Calculated properties

| crystal | space group | case | functional | remark | calculated minimum direct band gap [eV] |
|---|---|---|---|---|---|
| FePS₃ | C2/m, No. 12 | -2.4% equibiaxial strain in (001) | r²SCAN | not the ground state | 1.049 |
| ordered Mg₀.₆Zn₀.₄O | R3̄m, No. 166 | under 8 GPa | PBE+U | - | 3.172 |